| Formula | Symmetry | System | Functional | Transverse speed of sound in a polycrystal [km/s] | Elastic Debye temperature [K] |
|---|---|---|---|---|---|
| LaY<sub>4</sub> intermetallic | Cmmm, No. 65 | - | DFT-PBEsol | 2.161 | 225.3 |
| SrO6Br2 | C2/c | on the lattice of BaO6Br2 | DFT-PBEsol | 1.702 | 214.5 |